Simulation summary

Formula	Space group	System	lab value	Functional	Result
cubic BaZrO3	Pm-3m	Gd_{Ba} defect, x_Gd = 25%	-	RS-DDH	calculated energy separation between the highest filled and lowest empty states 0.000 eV
monoclinic Cd1 Pb2 Se4 Sn1	P2/m	-	-	revTPSS	calculated energy separation between the highest filled and lowest empty states 0.000 eV
PdSe2	Pbca	In substituting for Pd, 1 in 8	-	HSE06	calculated energy separation between the highest filled and lowest empty states 0.000 eV
4H-ZnS	P63mc	Bi substituting for S (site 2 of 2), 1 in 16	-	DD-r²SCANH	calculated energy separation between the highest filled and lowest empty states 0.000 eV
galena (PbS)	Fm-3m	-	band gap = 0.4 eV (298 K)	PBEsol	calculated energy separation between the highest filled and lowest empty states 0.200 eV; calculated largest energy gap near the Fermi level 0.374 eV
orthorhombic Ca2 O4 Pt1	Cmmm	neutral V_{O} defect (4-fold site), calculated in a cell of 28 atoms	-	HISS	calculated energy separation between the highest filled and lowest empty states 2.151 eV
monoclinic Al2 Ga5 P3 Sb4	Cm	-	-	r2SCAN	calculated energy separation between the highest filled and lowest empty states 0.000 eV
cubic La2 O7 Sn2	Fd-3m	H_{O} defect (next to 4 La), substituted fraction x = 1/28	-	PBE0	calculated energy separation between the highest filled and lowest empty states 0.000 eV